Simulation summary

With PET-OMat-S (machine-learned potential), we obtain for tetragonal IrAuSn4 (space group P4/mmm) a Voigt–Reuss–Hill shear modulus of 15.84 GPa, an E_VRH of 44.51 GPa, a C11 of 98.90 GPa, a C12 of 76.19 GPa, a C13 of 63.05 GPa and a C33 of 99.30 GPa.
Calculations on monoclinic Sr2Mg2AgAu3Zn2 (space group C2) with PET-MAD-S 1.6 (machine-learned potential) yield a Voigt–Reuss–Hill shear modulus of 17.48 GPa, an E_VRH of 47.51 GPa, a highest zone-center phonon frequency of the computed cell of 226.7 1/cm, an enthalpy of mixing ΔH_mix from the Imm2 end members SrMgAg2Zn and SrMgAu2Zn of -14.92 meV atom⁻¹, a VRH Poisson's ratio of 0.359 and a speed of sound (longitudinal, polycrystalline) of 3.184 km/s.
Calculations on orthorhombic Ta5W6Mo (space group Immm) with EAM (force field) yield a Voigt–Reuss–Hill shear modulus of 110.3 GPa, an E_VRH of 288.5 GPa, a VRH Poisson's ratio of 0.308, a speed of sound (longitudinal, polycrystalline) of 4.761 km/s, a transverse wave speed cT in a polycrystalline solid of 2.508 km/s and a θD from elastic constants of 327.3 K.
Calculations on TiCo2NiSi2 (space group Pmn21) with MACE-MPA-0 (machine-learned potential) yield a Voigt–Reuss–Hill shear modulus of 71.72 GPa, an E_VRH of 190.1 GPa, a VRH Poisson's ratio of 0.325, a speed of sound (longitudinal, polycrystalline) of 6.553 km/s, a transverse wave speed cT in a polycrystalline solid of 3.334 km/s and a θD from elastic constants of 485.4 K.
Calculations on orthorhombic In2GaBP4 (space group Pmm2) with r2SCAN yield a Voigt–Reuss–Hill shear modulus of 49.32 GPa, an E_VRH of 124.0 GPa, an enthalpy of mixing ΔH_mix from the Pmm2 end members Ga3BP4 and In3BP4 of 37.98 meV atom⁻¹, a VRH Poisson's ratio of 0.257, a calculated Vickers hardness (empirical relation) of 7.448 GPa and a speed of sound (longitudinal, polycrystalline) of 5.830 km/s.
Calculations on hexagonal TiRhGe (space group P63/mmc) with PET-OMAD-S (machine-learned potential) yield a Voigt–Reuss–Hill shear modulus of 43.92 GPa, an E_VRH of 121.7 GPa, a C11 of 303.3 GPa, a C12 of 162.2 GPa, a C13 of 110.8 GPa and a C33 of 240.5 GPa.
With BEEF-vdW, we obtain for orthorhombic Rb2PdSe2 (space group Immm) a Voigt–Reuss–Hill shear modulus of 12.42 GPa, an E_VRH of 31.95 GPa, a VRH Poisson's ratio of 0.286, a speed of sound (longitudinal, polycrystalline) of 3.004 km/s, a transverse wave speed cT in a polycrystalline solid of 1.644 km/s and a θD from elastic constants of 172.9 K.
With PET-MAD-S 1.6+D3(BJ) (machine-learned potential), we obtain for monoclinic HfPtS4 (space group C2/m) a Voigt–Reuss–Hill shear modulus of 21.25 GPa, an E_VRH of 53.35 GPa and a VRH Poisson's ratio of 0.256.
Calculations on monoclinic Mg6TeSe5 (space group C2/m) with r2SCAN yield a Voigt–Reuss–Hill shear modulus of 43.12 GPa, an E_VRH of 105.2 GPa, an enthalpy of mixing ΔH_mix from the Fm-3m end members MgSe and MgTe of 19.14 meV atom⁻¹, a VRH Poisson's ratio of 0.219, a speed of sound (longitudinal, polycrystalline) of 5.277 km/s and a transverse wave speed cT in a polycrystalline solid of 3.164 km/s.
With MACE-MPA-0 (machine-learned potential), we obtain for tetragonal W2CoPt (space group I4/mmm) a Voigt–Reuss–Hill shear modulus of 128.8 GPa, an E_VRH of 338.3 GPa, a C11 of 406.9 GPa, a C12 of 305.5 GPa, a C13 of 199.5 GPa and a C33 of 494.9 GPa.
Calculations on B5N2P2As (space group I-4m2) with PBEsol yield a Voigt–Reuss–Hill shear modulus of 180.2 GPa, an E_VRH of 418.2 GPa, a C11 of 454.7 GPa, a C12 of 40.52 GPa and a C13 of 106.7 GPa.
Calculations on CoNiAg14 (space group Cmmm) with EAM (force field) yield a Voigt–Reuss–Hill shear modulus of 36.02 GPa, an E_VRH of 97.59 GPa, a highest zone-center phonon frequency of the computed cell of 195.1 1/cm, an enthalpy of mixing ΔH_mix from the I4/mmm end members NiAg7 and CoAg7 of 0.088 meV atom⁻¹, a VRH Poisson's ratio of 0.355 and a speed of sound (longitudinal, polycrystalline) of 3.944 km/s.
With PET-MAD-S 1.6 (machine-learned potential), we obtain for orthorhombic Ca2IrRhAl (space group Imm2) a Voigt–Reuss–Hill shear modulus of 40.53 GPa, an E_VRH of 104.8 GPa, a VRH Poisson's ratio of 0.293, a speed of sound (longitudinal, polycrystalline) of 4.603 km/s, a transverse wave speed cT in a polycrystalline solid of 2.491 km/s and a θD from elastic constants of 302.6 K.
With SevenNet-l3i5 (machine-learned potential), we obtain for trigonal CsRbMgCrH6 (space group P3m1) a Voigt–Reuss–Hill shear modulus of 9.74 GPa, an E_VRH of 23.76 GPa, a highest zone-center phonon frequency of the computed cell of 1574 1/cm, an enthalpy of mixing ΔH_mix from the P-3m1 end members Cs2MgCrH6 and Rb2MgCrH6 of 1.619 meV atom⁻¹, a VRH Poisson's ratio of 0.220 and a speed of sound (longitudinal, polycrystalline) of 3.068 km/s.
Calculations on monoclinic Nb5TiC6 (space group C2/m) with PET-OMat-S (machine-learned potential) yield a Voigt–Reuss–Hill shear modulus of 160.2 GPa, an E_VRH of 404.1 GPa, a VRH Poisson's ratio of 0.261, a speed of sound (longitudinal, polycrystalline) of 8.301 km/s, a transverse wave speed cT in a polycrystalline solid of 4.718 km/s and a θD from elastic constants of 697.1 K.
Calculations on InS (space group C2/m) with BEEF-vdW yield a Voigt–Reuss–Hill shear modulus of 11.27 GPa, an E_VRH of 28.49 GPa and a VRH Poisson's ratio of 0.264.